Computed values

formula	case	theory	remark	result
amorphous oxide of Ga and Zn in the atomic ratio 2:1	O atom (bonded to 3 Ga; to 4 Ga without the defect; 1.96 Å from the defect) at interstitial H (charge -1; as a hydroxyl; nearest metals Zn at 2.2 Å, Zn at 2.5 Å, Ga at 2.5 Å, Ga at 2.7 Å and Ga at 2.7 Å)	HSE06 on r2SCAN geometries	such values missed their lab check; a learned potential made the glass; the structure isn't a minimum in HSE06; metals trap two of the electrons; includes a lasting rearrangement of the glass	electric quadrupole coupling constant C_Q of the O-17 nucleus 4.25 MHz
amorphous oxide of In and Ga in the atomic ratio 2:1	O atom (bonded to 3 In and 1 Ga at 1.82 to 2.40 Å), quenched structure 3, no defects	HSE06 on r2SCAN geometries	such values missed their lab check; a learned potential made the glass	electric quadrupole coupling constant C_Q of the O-17 nucleus -1.47 MHz
amorphous oxide with a metal composition of In:Ga:Zn = 1:3:2	O atom (bonded to 1 Ga and 3 Zn; 3.38 Å from the defect) at interstitial H (charge -1; as H on metal; nearest metals Zn at 1.6 Å, Ga at 1.9 Å, Ga at 2.7 Å, Zn at 2.7 Å and Zn at 3.6 Å)	r2SCAN meta-GGA	such values missed their lab check; a learned potential made the glass; usually not the lowest form at this charge	electric quadrupole coupling constant C_Q of the O-17 nucleus -1.99 MHz; ηQ 0.67
amorphous oxide of In and Zn in the atomic ratio 1:2	O atom (bonded to 2 In and 1 Zn; to 2 In and 2 Zn without the defect; 2.88 Å from the defect) at an O vacancy with one H 2.9 Å away (charge -1; as H on metal; the missing O was bonded to 1 In and 3 Zn; the metals nearest to the vacant site are Zn at 1.5 Å, Zn at 1.6 Å, Zn at 1.9 Å, In at 2.7 Å and In at 2.9 Å)	r2SCAN meta-GGA	such values missed their lab check; a learned potential made the glass; metals trap two of the electrons, and in HSE06 such forms are almost never as stable as charge +1	electric quadrupole coupling constant C_Q of the O-17 nucleus 3.82 MHz; ηQ 0.27
amorphous oxide with a metal composition of In:Ga:Zn = 3:1:2	O atom (bonded to 1 In and 3 Zn; 3.38 Å from the defect) at an O vacancy (charge +2; the missing O was bonded to 2 In and 1 Zn; nearest metals Zn at 2.2 Å, In at 2.6 Å, In at 2.6 Å, Zn at 2.9 Å and In at 3.1 Å)	r2SCAN meta-GGA	such values missed their lab check; a learned potential made the glass	electric quadrupole coupling constant C_Q of the O-17 nucleus 2.66 MHz; ηQ 0.84
amorphous oxide of In and Zn in the atomic ratio 1:5	O atom (bonded to 1 In and 3 Zn; 3.81 Å from the defect) at an O vacancy holding two H (charge 0; as two H on metals; the missing O was bonded to 2 In and 2 Zn; nearest metals Zn at 2.1 Å, Zn at 2.1 Å, In at 2.2 Å, In at 2.8 Å and Zn at 3.2 Å)	r2SCAN meta-GGA	such values missed their lab check; a learned potential made the glass	electric quadrupole coupling constant C_Q of the O-17 nucleus 2.00 MHz; ηQ 0.20
amorphous oxide with a metal composition of In:Ga:Zn = 5:1:3	O atom (bonded to 3 In and 1 Zn; 2.84 Å from the defect) at an O vacancy holding one H (charge +1; as H on metal; the missing O was bonded to 1 In, 1 Ga and 1 Zn; nearest metals Ga at 1.7 Å, Zn at 1.8 Å, In at 2.3 Å, Zn at 3.4 Å and In at 3.5 Å)	HSE06 on r2SCAN geometries	such values missed their lab check; a learned potential made the glass; the sign means little, as η is near 1	electric quadrupole coupling constant C_Q of the O-17 nucleus -2.34 MHz
amorphous Ga-Zn oxide (Ga:Zn = 1:1)	O atom (bonded to 2 Ga and 1 Zn; 2.94 Å from the defect) at interstitial H (charge +1; as a hydroxyl; nearest metals Zn at 2.3 Å, Ga at 2.6 Å, Ga at 2.6 Å, Zn at 2.6 Å and Zn at 2.7 Å)	LAK on r2SCAN geometries	such values missed their lab check; a learned potential made the glass	electric quadrupole coupling constant C_Q of the O-17 nucleus 5.27 MHz
amorphous oxide with a metal composition of In:Ga:Zn = 1:4:1	O atom (bonded to 1 In and 2 Ga; 3.01 Å from the defect) at an O vacancy holding two H (charge +2; as one H on metal and a hydroxyl; the missing O was bonded to 1 In, 1 Ga and 1 Zn; nearest metals Ga at 2.0 Å, In at 2.2 Å, Zn at 2.2 Å, Ga at 3.2 Å and Ga at 3.8 Å)	HSE06 on r2SCAN geometries	such values missed their lab check; a learned potential made the glass	electric quadrupole coupling constant C_Q of the O-17 nucleus 5.37 MHz
amorphous oxide of In and Ga in the atomic ratio 1:1	O atom (bonded to 2 In and 1 Ga at 1.84 to 2.12 Å), quenched structure 6, no defects	HSE06 on r2SCAN geometries	such values missed their lab check; a learned potential made the glass	electric quadrupole coupling constant C_Q of the O-17 nucleus 5.55 MHz
amorphous oxide with a metal composition of In:Ga:Zn = 2:1:3	O atom (bonded to 1 Ga and 2 Zn; 3.67 Å from the defect) at an O vacancy (charge +2; the missing O was bonded to 2 In and 2 Zn; nearest metals Zn at 2.1 Å, In at 2.3 Å, In at 2.3 Å, Zn at 2.4 Å and Zn at 3.5 Å)	r2SCAN meta-GGA	such values missed their lab check; a learned potential made the glass	electric quadrupole coupling constant C_Q of the O-17 nucleus 3.18 MHz; ηQ 0.66
amorphous In-Ga oxide (In:Ga = 1:5)	O atom (bonded to 2 In and 1 Ga; 3.79 Å from the defect) at interstitial H (charge -1; as H on metal; nearest metals Ga at 1.5 Å, Ga at 2.2 Å, Ga at 2.6 Å, Ga at 3.2 Å and Ga at 3.3 Å)	HSE06 on r2SCAN geometries	such values missed their lab check; a learned potential made the glass; usually not the lowest form at this charge; the sign means little, as η is near 1	electric quadrupole coupling constant C_Q of the O-17 nucleus -3.97 MHz
amorphous oxide with a metal composition of In:Ga:Zn = 1:1:4	O atom (bonded to 4 Zn; 3.84 Å from the defect) at an O vacancy with one H 2.1 Å away (charge -1; as H on metal; the missing O was bonded to 1 Ga and 2 Zn; the metals nearest to the vacant site are Ga at 1.5 Å, Zn at 1.6 Å, Zn at 1.9 Å, Ga at 3.3 Å and Zn at 3.4 Å)	r2SCAN meta-GGA	such values missed their lab check; a learned potential made the glass; it may ionize in a larger cell; metals trap two of the electrons, and in HSE06 such forms are almost never as stable as charge +1	electric quadrupole coupling constant C_Q of the O-17 nucleus -1.32 MHz; ηQ 0.68
amorphous oxide with a metal composition of In:Ga:Zn = 3:2:1	O atom (bonded to 3 In; 2.47 Å from the defect) at interstitial H (charge -1; as H on metal; nearest metals Ga at 1.6 Å, In at 2.3 Å, Zn at 2.7 Å, In at 2.8 Å and In at 3.3 Å)	HSE06 on r2SCAN geometries	such values missed their lab check; a learned potential made the glass; usually not the lowest form at this charge	electric quadrupole coupling constant C_Q of the O-17 nucleus 6.38 MHz
amorphous oxide of In and Ga in the atomic ratio 1:2	O atom (bonded to 3 Ga at 1.83 to 1.99 Å), quenched structure 8, no defects	HSE06 on r2SCAN geometries	such values missed their lab check; a learned potential made the glass	electric quadrupole coupling constant C_Q of the O-17 nucleus 4.88 MHz
amorphous oxide of In and Zn in the atomic ratio 5:1	O atom (bonded to 4 In; 3.90 Å from the defect) at interstitial H (charge -1; as a hydroxyl; nearest metals In at 2.7 Å, In at 2.7 Å, In at 2.9 Å, In at 3.3 Å and In at 3.3 Å)	HSE06 on r2SCAN geometries	such values missed their lab check; a learned potential made the glass; metals trap two of the electrons, and in HSE06 such forms are almost never as stable as charge +1; includes a lasting rearrangement of the glass	electric quadrupole coupling constant C_Q of the O-17 nucleus 2.22 MHz